Simulation summary

Compound, Space group, Case, Functional, Remark, Result
Ca3Sn2Te7, I4/mmm, at 2 GPa, PBEsol, -, DOS within ~0.4 eV of E_F 0.491 states/eV per atom
Cu3AgBr4, #215, -, PBEsol, -, calculated minimum direct band gap 0.384 eV
CdZnO2, #8, "(001) biaxial strain, ε = -1.5%", CHGNet 0.3.0 (machine-learned potential), -, strain energy 2.220 meV/atom; mean biaxial stress (tension positive) -1.580 GPa
InAlSb2, #160, at p = 1 GPa, PBE, -, softest optical mode frequency at q = 0 (negative if unstable) 38.49 cm^-1
PbTiO2Te, #123, -, r2SCAN, -, enthalpy of formation -1.44 eV per atom
Al3PAs2, #44, uniaxial strain ε = -2% along [010], GFN1-xTB (tight binding), -, volume per atom 21.3 Å^3/atom
Pd3Ga7, #229, -, r2SCAN, -, DOS within ~0.4 eV of E_F 0.220 states/eV per atom
NbC, P-6m2, on the lattice of NbN, PBEsol, -, DOS within ~0.2 eV of E_F 0.708 states/eV per atom; ⟨v_F⟩ 4.176 10⁵ m/s
Na6GeSe, P-6m2, -, LDA, -, volume per atom 25.3 Å^3/atom
CSi9, #119, -, r2SCAN, doubtful, DOS within ~0.2 eV of E_F 0.026 states/eV per atom
Cu3TaSe3S, #160, "(11-20) biaxial strain, ε = +0.5%", PET-OMAD-S (machine-learned potential), -, strain energy 0.257 meV/atom; mean biaxial stress (tension positive) 0.372 GPa
NaAgO4, #10, -, SevenNet-l3i5 (machine-learned potential), without LO-TO splitting, highest phonon wavenumber at q = 0 (without LO–TO splitting) 1042 cm^-1
cubic K2TeBr6, Fm-3m, -, PBE, -, CBM effective mass 0.40 m0
Zr3Si3N8, #159, -, PET-OMAD-S (machine-learned potential), without LO-TO splitting, highest phonon wavenumber at q = 0 (without LO–TO splitting) 933 cm^-1
BiAlO3, #161, at the lattice parameters of BiFeO3, PBE, -, calculated E_gap 2.64 eV
SrSbP, P4/nmm, -, PBEsol, -, softest optical mode frequency at q = 0 (negative if unstable) -75.86 cm^-1